DFT results

Within PBEsol, an adsorbed Ru monomer on O-modified Ir(111) (¼ ML O) (remark: not checked against measurements; the adatom is metastable, as it's lower once it enters or rearranges the surface; it may sink or react before it hops; the added element's arrangement is assumed) is found to have a lowest-barrier direction's hop activation energy of 1.062 eV.

a single Bi_ad on Si(111) with all top-layer Si atoms singly F-terminated was studied in HSE06//r2SCAN+rVV10 (remark: the same calculation in r2SCAN+rVV10 missed its lab check on barriers; the adatom is metastable, as it's lower once it enters or rearranges the surface; an idealized termination), where its lowest-barrier direction's hop activation energy equals 0.001 eV.

a Bi adatom on Re(0001) was studied in r2SCAN+rVV10 (remark: this method missed its lab check on barriers), where its lowest-barrier direction's hop activation energy equals 0.131 eV.

Within RPBE, a lone Fe adatom on W-terminated WC(0001) with nothing else adsorbed (remark: the same calculation in r2SCAN+rVV10 missed its lab check on barriers) is found to have a lowest-barrier direction's hop activation energy of 0.270 eV.

Cl/GaAs(110) (single adatom, bare surface) was studied in PBEsol (remark: the same calculation in r2SCAN+rVV10 missed its lab check on barriers), where its lowest-barrier direction's hop activation energy equals 0.571 eV and its hopping diffusion barrier E_hop along the next-easiest direction after the easiest equals 1.062 eV.

Within r2SCAN+rVV10, one Zn adatom on unpassivated Ge(100) with buckled Ge–Ge dimers in a p(2×2) arrangement (remark: this method missed its lab check on barriers; a lower route may have been missed) is found to have a lowest-barrier direction's hop activation energy of 0.497 eV and a hopping diffusion barrier E_hop along the next-easiest direction after the easiest of 0.801 eV.

Within RPBE, an isolated Sb atom on TiN(111) precovered with 1 ML of NH at the next-layer N positions (remark: the same calculation in r2SCAN+rVV10 missed its lab check on barriers; it may desorb before it hops; it has partly or wholly broken a bond of the surface; an idealized termination) is found to have a lowest-barrier direction's hop activation energy of 0.793 eV.

Within PBEsol, a single adsorbed titanium atom on (111)-oriented aluminum strained 1.5% in biaxial tension (remark: not checked against measurements) is found to have a lowest-barrier direction's hop activation energy of 0.185 eV and an Ea (exchange mechanism, adatom with surface atom) of 0.421 eV.

Within PBEsol, a lone W adatom on an Cr-doped W(110) surface (1/4 of top-layer sites substituted) (remark: not checked against measurements; the added element's arrangement is assumed) is found to have a lowest-barrier direction's hop activation energy of 1.559 eV.

a Ta adatom on Ru(10-10) was studied in r2SCAN+rVV10 (remark: this method missed its lab check on barriers; the slab's magnetism may be an artefact), where its lowest-barrier direction's hop activation energy equals 0.322 eV, its hopping diffusion barrier E_hop along the next-easiest direction after the easiest equals 1.512 eV and its Ea (exchange mechanism, adatom with surface atom) equals 1.800 eV.

a single Ru adatom on two layers of pseudomorphic Ti on Ta(110) was studied in RPBE (remark: not checked against measurements; the added element's arrangement is assumed), where its lowest-barrier direction's hop activation energy equals 0.361 eV and its Ea (exchange mechanism, adatom with surface atom) equals 1.146 eV.

a S adatom on Mg(0001) was studied in r2SCAN+rVV10 (remark: this method missed its lab check on barriers), where its lowest-barrier direction's hop activation energy equals 0.281 eV.